[DFT-HSE06] Zr_Se in free-standing monolayer 2H-WSe2 (remark: such sites, shapes and spins missed their lab check): M_tot (spin only, q = -1) = 1 Bohr magnetons, d(Zr–W) to the nearest neighbour at q = -1 = 2.71 Å, Bader charge of Zr for the defect in charge state -1 = 1.23 e
[rev-vdW-DF2] unmodified tantalum (110), ordered monolayer of the sulfonic acid C8H18O3S (R-SO3H → RSO3* + ½ H2, R = octyl), molecular coverage 3.72 nm⁻², 2 per periodic cell: tail gauche bond count = 0 per cell, average number of bonds anchoring the adsorbate to the surface = 3 per molecule, mean bond length between adsorbate O and surface Ta = 2.27 Å
[r2SCAN+rVV10] Mo(110) (clean), gain peak (mostly the umbrella of CH3 bonded to three Mo) in the infrared difference spectrum (after less before, reacting groups only, field normal to the surface, 20 cm-1 line width) of the step AlMe2(OiPr) → AlMe(OiPr)* + Me*, 1.1 nm² surface cell (remark: such values missed their lab check in r2SCAN+rVV10; the product may have lower forms): harmonic frequency = 1252 cm-1
[ωB97M-V//r2SCAN+rVV10] amorphous SiO2 surface bearing 4.1 OH groups per nm², reaction O-H* + O-SiMe2Cl* → (O)2SiMe2* + HCl (later ligand exchange; following O-H* + SiMe2Cl2 → O-SiMe2Cl* + HCl; the grafted Si is bonded to one O of the surface), 1.45 nm² supercell (remark: not checked against measurements; one patch of a glass that a learned potential made): ΔE_rxn (separated products) = 0.52 eV, surface reaction energy excluding product desorption = 0.25 eV, energy of desorption of the gaseous product = 0.27 eV
[ωB97M-V//ωB97X-D3(BJ)] the gas-phase oxidative addition RhH(CO)3 + SiHCl3 → RhH2(SiCl3)(CO)3 (remark: this method missed its lab check on activation energies): enthalpy of activation at 298 K (singlet pathway, from separated reactants) = -11.5 kJ mol⁻¹
[PBEsol ΔSCF on r2SCAN+rVV10 geometries] Ru(0001)-(1×1)-H with H in all fcc hollows, C atom (in C9H24NO3Si, which has no bond to the surface; bonded to 2 H, O and C; 4.1 Å above the adsorbate-free surface's top heavy atom; one of 2 alike) of reacted (3-aminopropyl)triethoxysilane (turned into C9H24NO3Si (with H from the slab, with no bond to the surface)), areal coverage of 0.63 per square nanometer (remark: not checked against measurements; other products may be lower; the hole is probably overscreened in this small cell): core-level C 1s binding-energy shift (relative to C bonded to 2 H, O and C in gaseous APTES, after adding the adsorbate-free surface's work function) = 0.25 eV
[DFT-r2SCAN] amorphous indium-zinc oxide (1:1 In:Zn), O atom (bonded to 1 In and 2 Zn; 3.93 Å from the defect) at an O vacancy (charge 0; the missing O was bonded to 1 In and 2 Zn; nearest metals Zn at 1.4 Å, Zn at 1.7 Å, In at 1.9 Å, Zn at 3.4 Å and Zn at 3.5 Å) (remark: not checked against measurements; a learned potential made the glass; with the core hole its sign may differ): initial-state contribution to the O 1s binding energy shift from the average over O atoms in the defect-free film = -0.15 eV, O 1s binding energy shift in the initial-state approximation, relative to the same atom without the defect = -0.01 eV
[DFT-r2SCAN] baddeleyite-type hafnium oxide, Nb(Hf)–Sr(Hf) center, most stable configuration of each charge state (remark: the pair may not be bound; not checked against measurements): (2−/3−) triple acceptor level above the valence band = 4.29 eV, pressure derivative of the (-2/-3) level position above the valence-band maximum = 35 meV/GPa, linear pressure coefficient of E_CBM − ε(-2/-3) = -30 meV/GPa
[DFT-PBEsol] wurtzite ZnO alloyed with Li and B at 4.17% and 4.17% of the cation sites, respectively, zero stress, single Zn44Li2B2O48 SQS, homogeneous polarization switching via the nonpolar h-BN-like phase (remark: not checked against measurements): barrier height for polarization switching = 132.5 meV per formula unit, ΔE between final and initial polarization states, E_final − E_initial, with dopants kept on their original sites = -1.8 meV per formula unit, half the switched polarization along c = 88.0 μC cm⁻²
[ωB97M-V with measured sublimation enthalpies and rev-vdW-DF2's formation energy of the solid] the reaction TiI4(g) + 6 SiH4(g) → TiSi2(s) + 4 SiH3I(g) + 6 H2(g) (remark: this method missed its lab check): ΔH(298 K) of reaction = -1.48 eV
[DD-PBE0 on HSE06 geometries] monoclinic ZrO2 in P21/c, Ge on Zr's site next to Nb on Zr's site, charge -2, spin 1/2, about C1 symmetry, nucleus: Nb with 7 O at 2.00 to 2.28 Å, part of the defect and with the most spin: Voronoi atomic spin population ρ = 0.748 electrons
[LAK on r2SCAN geometries] amorphous In-Zn oxide (In:Zn = 1:2), Zn atom (bonded to 4 O; 3.99 Å from the defect) at an O vacancy holding two H (charge +2; as one H on metal and a hydroxyl; the missing O was bonded to 1 In and 3 Zn; nearest metals Zn at 1.7 Å, In at 1.9 Å, Zn at 2.2 Å, Zn at 2.7 Å and In at 3.3 Å) (remark: such values missed their lab check; a learned potential made the glass): ⁶⁷Zn quadrupolar coupling constant C_Q = 21.3 MHz
[RPBE] θ-CuAl2(001) (Al-terminated)/WC-type TaN(0001) (N-terminated) CSL interface with Ru in place of Cu, one impurity atom per 1.08 nm², near-coincidence match of 3:15 surface cells, in-plane rotation 15°, misfit accommodated by straining TaN 0.1% and -3.7% (remark: not checked against measurements; an idealized interface, with no sites tried inside the TaN): segregation energy at the most stable site, relative to a substitutional site in bulk CuAl2 (negative = favorable segregation) = -0.22 eV
[r2SCAN+rVV10] AsH3 on the bare In0.5Ga0.5As(110) surface, molecular adsorption, coverage 0.69 nm⁻² (remark: the alloy is an ordered stand-in): slab deformation energy = 0.10 eV, adsorbate distortion energy = 0.09 eV, adsorbate-slab interaction energy, excluding deformation energies = -0.83 eV, non-local van der Waals contribution to the adsorption energy = -0.18 eV, zero-point energy change upon adsorption (ΔZPE) = 0.05 eV, top harmonic vibrational wavenumber of the adsorbate = 2254 cm-1
[r2SCAN+rVV10] bare AlN(10-10), etch step SF4(g) → 2 F (each on 1 Al) + SF2 (on 1 N), with the surface's Al-N formed, and Al-N parted (SF4 breaking its S-F bond), 0.93 nm² cell (remark: not checked against measurements; crowded by its periodic images; no saddle was found): activation energy Ea referenced to the path's starting point = 0.00 eV
[PW6B95-D3(BJ)//ωB97X-D3(BJ)] gas-phase oxidative addition Rh(MeCp) + SiHCl3 → RhH(SiCl3)(MeCp) (remark: the same calculation in ωB97M-V missed its lab check on transition metals' reaction enthalpies; an atom bridges the metal and another atom in the product): molar reaction enthalpy ΔrH at T = 298 K = -216.9 kJ mol⁻¹